Calculated properties

Crystal	Case	Theory	Remark	Result
amorphous Si:H at 10 at.% H concentration (cell composition H$_{12}$Si$_{108}$)	one H2 molecule, at one cell's bottleneck, in a ring of 8 Si atoms, centred 1.19 Å from the nearest atom of the undisturbed glass, closest contact H to H 1.62 Å	rev-vdW-DF2 on r2SCAN+rVV10 geometries	not checked against measurements; a learned potential made the glass; for the intact gas, which may also react with the glass	barrier to permeation (highest point of the easiest path through the glass, relative to the free gas) 1.44 eV; barrier to diffusion (highest point of the easiest path through the glass, relative to the lowest site) 1.61 eV
dissociative ionization of gaseous FeO(OH)$_2$ into Fe(OH)$_2$ + O⁺ + 2 e⁻ by electron impact	-	ωB97M-V//ωB97X-D3(BJ)	not checked against measurements; the double hybrid and the other functionals disagree	thermochemical threshold energy at 0 K 16.27 eV
two-atom system of uncharged Mg and Ni in free space	lowest electronic state found, spin-unrestricted	scalar-relativistic r2SCAN	-	expectation value of S² (0.15 Å apart) 2.00; expectation value of S² (0.2 Å apart) 2.01; expectation value of S² (0.25 Å apart) 2.01; expectation value of S² (0.3 Å apart) 0.00; expectation value of S² (0.35 Å apart) 0.00; expectation value of S² (0.4 Å apart) 0.00
non-crystalline In–Ga–Zn oxide with [In]:[Ga]:[Zn] = 1:3:6	O atom (bonded to 1 Ga and 3 Zn; 2.93 Å from the defect) at an O vacancy holding one H (charge -1; as H on metal; the missing O was bonded to 1 Ga and 3 Zn; nearest metals Ga at 1.8 Å, Zn at 1.9 Å, Zn at 2.2 Å, Zn at 2.6 Å and Zn at 3.3 Å)	LAK on r2SCAN geometries	such values missed their lab check; a learned potential made the glass; metals trap two of the electrons, and in HSE06 such forms are almost never as stable as charge +1	quadrupole coupling C_Q of ¹⁷O 4.69 MHz